crystal & space group & system & method & remark & result & experiment \\
\hline
yttrium hypocarbide (Y$_{2}$C) & R$\bar{3}$m & biaxially strained by +1.5% in the (0001) plane & DFT-PBEsol & doubtful & directionally averaged bare plasma frequency 2.411 eV; free-carrier plasma energy in the ab plane 2.719 eV & - \\
HfNbC$_{2}$ & P4/mmm & superlattice, 1/1 stacking & RPBE & - & directionally averaged bare plasma frequency 5.948 eV; free-carrier plasma energy in the ab plane 5.700 eV; Drude plasma frequency for light polarized along c 6.416 eV; direction-averaged resistivity scaling figure of merit (ρ$_{0λ}$) 10.28 10⁻¹⁶ Ω m²; bulk resistivity × MFP, basal plane 11.02 10⁻¹⁶ Ω m²; ρλ product along [001] 9.059 10⁻¹⁶ Ω m² & - \\
PtTe & P6$_{3}$/mmc & - & DFT-r2SCAN & - & directionally averaged bare plasma frequency 7.109 eV; free-carrier plasma energy in the ab plane 6.385 eV; Drude plasma frequency for light polarized along c 8.370 eV; direction-averaged resistivity scaling figure of merit (ρ$_{0λ}$) 8.409 10⁻¹⁶ Ω m²; bulk resistivity × MFP, basal plane 10.74 10⁻¹⁶ Ω m²; ρλ product along [001] 5.863 10⁻¹⁶ Ω m² & - \\
HfZr$_{2}$C$_{3}$ & I4/mmm & cell parameters taken from HfTa$_{2}$C$_{3}$ & DFT-PBEsol & doubtful & directionally averaged bare plasma frequency 3.406 eV; free-carrier plasma energy in the ab plane 3.408 eV & - \\
B32 lithium aluminide & - & at a pressure of 10 GPa & DFT-r2SCAN & doubtful & directionally averaged bare plasma frequency 2.570 eV & - \\
titanium diantimonide (TiSb$_{2}$) & I4/mcm & - & DFT-PBEsol & - & directionally averaged bare plasma frequency 1.601 eV; free-carrier plasma energy in the ab plane 1.520 eV; Drude plasma frequency for light polarized along c 1.750 eV; direction-averaged resistivity scaling figure of merit (ρ$_{0λ}$) 69.29 10⁻¹⁶ Ω m²; bulk resistivity × MFP, basal plane 83.14 10⁻¹⁶ Ω m²; ρλ product along [001] 51.97 10⁻¹⁶ Ω m² & - \\
rhombohedral Sb & R-3m & -0.75% biaxial strain in the (10-10) plane & DFT-PBEsol & doubtful & directionally averaged bare plasma frequency 2.578 eV; direction-averaged resistivity scaling figure of merit (ρ$_{0λ}$) 76.31 10⁻¹⁶ Ω m² & - \\
antiperovskite Ni$_{3}$CdN & - & - & DFT-PBEsol & - & directionally averaged bare plasma frequency 3.399 eV; direction-averaged resistivity scaling figure of merit (ρ$_{0λ}$) 13.87 10⁻¹⁶ Ω m²; ν$_{VRH}$ 0.338; longitudinal acoustic velocity (polycrystalline average) 5.861 km/s; S-wave velocity of the polycrystalline material 2.899 km/s; θ$_{D}$^el 436.4 K & - \\
In$_{2}$Ni & I4/mcm & - & DFT-PBEsol & - & directionally averaged bare plasma frequency 6.450 eV; free-carrier plasma energy in the ab plane 6.902 eV; Drude plasma frequency for light polarized along c 5.436 eV; direction-averaged resistivity scaling figure of merit (ρ$_{0λ}$) 10.46 10⁻¹⁶ Ω m²; bulk resistivity × MFP, basal plane 9.606 10⁻¹⁶ Ω m²; ρλ product along [001] 12.74 10⁻¹⁶ Ω m² & - \\
AlB2-type titanium diboride & - & - & DFT-PBEsol & doubtful & directionally averaged bare plasma frequency 3.525 eV; free-carrier plasma energy in the ab plane 3.620 eV; Drude plasma frequency for light polarized along c 3.326 eV & - \\
hcp zinc metal & - & - & DFT-r2SCAN & - & directionally averaged bare plasma frequency 9.318 eV; free-carrier plasma energy in the ab plane 8.572 eV; Drude plasma frequency for light polarized along c 10.65 eV; direction-averaged resistivity scaling figure of merit (ρ$_{0λ}$) 9.337 10⁻¹⁶ Ω m²; bulk resistivity × MFP, basal plane 10.62 10⁻¹⁶ Ω m²; ρλ product along [001] 7.524 10⁻¹⁶ Ω m² & plasma energy 10 eV \\
B2 rhodium aluminide & - & - & DFT-r2SCAN & - & directionally averaged bare plasma frequency 4.983 eV; direction-averaged resistivity scaling figure of merit (ρ$_{0λ}$) 17.35 10⁻¹⁶ Ω m² & - \\